Calculated properties

1. La2Au (R-3m): PBEsol density of states within about 0.2 eV of the Fermi level 1.452 states/eV per atom, mean Fermi velocity 2.929 10⁵ m/s, elastic constant C11 32.08 GPa, elastic constant C12 25.51 GPa, elastic constant C13 28.43 GPa, elastic constant C33 45.10 GPa
2. B1 indium arsenide, on the lattice of InP: GAM density of states within about 0.2 eV of the Fermi level 0.548 states/eV per atom, mean Fermi velocity 7.905 10⁵ m/s, Drude plasma energy (mean over directions) 6.973 eV, resistivity times mean free path, ρλ (mean over directions) 9.328 10⁻¹⁶ Ω m²
3. BaCo2GeP (I4mm): BLYP density of states within about 0.2 eV of the Fermi level 0.552 states/eV per atom
4. W₃V₂C₂N₃ (P6̄m2): HSE06 density of states within about 0.2 eV of the Fermi level 0.163 states/eV per atom